First-principles data

## BeBr4Cu2 (I-42m)
DFT-PBEsol results
elastic modulus C13: 26.86 GPa
elastic modulus C33: 45.18 GPa
elastic modulus C44: 20.94 GPa
transverse acoustic velocity vT in polycrystalline form: 1.690 km/s
elastic-constant Debye temperature TD: 198.0 K